RhYPO in No. 129 by DFT (PBEsol) -> formation enthalpy -2.13 eV per atom
Cu2CdSiSeTe3 in Cm, -3% uniaxial strain along [100], other dimensions held by HISS -> wavenumber of the lowest-lying optical phonon at the Brillouin zone centre (negative if imaginary) 47.03 cm-1
ThCs2Br2Cl3I in No. 42 by r2SCAN meta-GGA -> volume 40.2 Å³/atom
GaInTe in No. 156, -1% axial strain in the [0001] direction by r2SCAN meta-GGA (remark: without LO-TO splitting) -> ω_max(Γ) 134 cm-1
MoV2TaSe6 in No. 146, at 5 GPa by r2SCAN meta-GGA (remark: doubtful; without LO-TO splitting) -> ω_max(Γ) 278 cm-1
BAl6P6As in R3m by revPBE0 -> wavenumber of the lowest-lying optical phonon at the Brillouin zone centre (negative if imaginary) 54.19 cm-1
AlPtMo3Ti3 in No. 146 by DFT (PBEsol) (remark: without LO-TO splitting) -> ω_max(Γ) 335 cm-1
Ag2PdY3 in No. 164 by r2SCAN meta-GGA -> formation enthalpy -0.52 eV per atom